With LDA, we obtain for a gallium-on-germanium substitution (next to 2 Ni and 1 Pt) in monoclinic Zr₂PtNiGe₄ (zirconium platinum nickel germanide) (#6) (1 in every 16 substituted) a D(E) averaged from about 0.4 eV below to about 0.4 eV above E_F of 0.435 states/eV per atom. Calculations on orthorhombic Ta-Cu-Co-Al compound Ta₂CuCo₃Al₃ (#38) with r2SCAN yield a mean interatomic distance between tantalum and its 13 nearest neighbouring atoms of 2.754 angstrom. With HSE06, we obtain for orthorhombic Ge₃O₄ (010) (#55) (slab thickness = 20.9 Å) a theoretical minimum direct band gap of 2.518 eV. Calculations on the (110) surface plane of tetragonal Ti₅Te₄ (titanium telluride) (#87) (slab thickness = 21.4 Å) with HSE06 (remark: doubtful: it includes the strain energy of another functional's geometry) yield an E_surf of 0.38 J m-2. With r2SCAN, we obtain for a copper-on-iridium substitution (next to 8 Ir and 4 Ru) in tetragonal Ru-Ir compound RuIr₃ (#123) (1 in every 24 substituted) an a of 2.702 angstrom, a cell length c of 7.655 angstrom, an average nearest-neighbor distance at the 12-coordinate dopant site of 2.708 angstrom and a change in cell volume per atom of -0.390 %. Calculations on tetragonal Zr-Mo-Ga compound ZrMo₂Ga₄ (#139) with PBEsol yield a theoretical band gap E_g of 0.00 eV. With r2SCAN, we obtain for a manganese-on-iridium substitution in orthorhombic IrB (iridium boride) (#63) (1 in every 16 substituted) a ΔE_sub of 1.21 eV. Calculations on the (110) surface plane of orthorhombic BaVS₃ (barium vanadium sulfide) (#20) (slab thickness = 11.4 Å) with PBEsol yield an electron work function of 3.44 eV. Calculations on rhombohedral Mn-Fe-Co compound Mn₂Fe₂Co (#160) with PBEsol yield an a of 2.420 angstrom, a cell length c of 29.73 angstrom, a ρ of 9.265 g/cm³, an average nearest-neighbor distance of 2.407 angstrom and a minimum interatomic distance of 2.388 angstrom. Calculations on monoclinic Co-Au-Cu-Sn compound CoAuCu₄Sn₆ (100) (#12) (slab thickness = 6.2 Å) with SG4 yield a D(E) averaged from about 0.2 eV below to about 0.2 eV above E_F of 0.573 states/eV per atom. With r2SCAN+D3(BJ), we obtain for a scandium-on-niobium substitution in 2H-NbS₂ (#194) (25% Sc substitution) an a of 3.404 angstrom, a cell length c of 11.47 angstrom, an average nearest-neighbor distance at the 6-coordinate dopant site of 2.473 angstrom and a change in cell volume per atom of 0.109 %. Calculations on monoclinic Cu₂ZnSiS₃Se (#8) with r2SCAN yield a formation energy per atom of -0.64 eV atom⁻¹. Calculations on a barium-on-potassium substitution in cubic K₂HfNbO₆ (potassium hafnium niobium oxide) (#225) (1 in every 8 substituted) with HSE06 yield a D(E) averaged from about 0.4 eV below to about 0.4 eV above E_F of 0.350 states/eV per atom. With r2SCAN, we obtain for monoclinic Fe-Co-Ni compound Fe₃CoNi₆ (010) (#11) (slab thickness = 6.0 Å) an E_surf of 2.19 J m-2. With LAK, we obtain for rhombohedral Hf-Zn-Al compound Hf₂ZnAl₃ (#166) a theoretical band gap E_g of 0.00 eV. Calculations on tetragonal Sc-Pd-Ag compound Sc₄Pd₅Ag (#123) with r2SCAN+SOC yield a D(E) averaged from about 0.2 eV below to about 0.2 eV above E_F of 0.533 states/eV per atom.